{"formula": "Zr3Ni4Ge4", "sg": "Immm, no. 71", "xc": "MACE-MPA-0 (machine-learned potential)", "volume [Å³ per atom]": 15.3}
{"formula": "ilmenite-type ZnSiO3", "sg": "R-3", "xc": "B1WC", "theoretical max. energy gap near EF [eV]": 5.638, "theoretical occupied-unoccupied gap [eV]": 5.638}
{"formula": "NpI3", "sg": "Cmcm", "case": "sheet, 1 layer", "xc": "HSE06+D3(BJ)", "ionization energy [eV]": 6.44}
{"formula": "NbSn2PtTe4Se4", "sg": "P2/m, no. 10", "xc": "HSE06+D3(BJ)", "remark": "doubtful: it includes the strain energy of another functional's geometry", "heat of formation [eV atom⁻¹]": -0.34}
{"formula": "RbMgMnCl6(100) surface", "sg": "C2, no. 5", "case": "film thickness 6.5 Å", "xc": "DFT-PBEsol", "total magnetic moment per atom [Bohr magnetons per atom]": 0.44}
{"formula": "ordered TiNiCuIn0.5Al0.5", "sg": "P-4m2, no. 115", "xc": "DFT (LDA)", "N(E) within ~0.4 eV of EF [states/eV per atom]": 0.525}
{"formula": "La2ScPd4Sb3", "sg": "P-4m2", "xc": "DFT-r2SCAN", "N(E) within ~0.4 eV of EF [states/eV per atom]": 0.489}
{"formula": "spinel Mg2VO4", "case": "Fe(V), 1 out of 4", "xc": "PBEsol+DMFT", "largest screened d-shell local moment in the paramagnetic phase [Bohr magnetons]": 4.702, "largest instantaneous d-electron local moment [Bohr magnetons]": 4.730}
{"formula": "titanium(IV) selenide", "sg": "R-3m, no. 166", "case": "sheet, 3-layer", "xc": "HSE06+D3(BJ)", "N(E) within ~0.2 eV of EF [states/eV per atom]": 0.109}
{"formula": "zinc diarsenide(001) surface", "sg": "P43212, no. 96", "case": "film thickness 14.5 Å", "xc": "SCAN+rVV10", "ionization energy [eV]": 4.97}
{"formula": "HfNbIn(110) surface", "sg": "I4mm, no. 107", "case": "film thickness 22.6 Å", "xc": "DFT-r2SCAN", "surface energy per unit area [J m⁻²]": 1.79}
{"formula": "CaPtPdGa2", "sg": "I-4m2, no. 119", "case": "V(Pd)^{0}, simulation box of 25 atoms", "xc": "SCAN", "N(E) within ~0.4 eV of EF [states/eV per atom]": 0.419}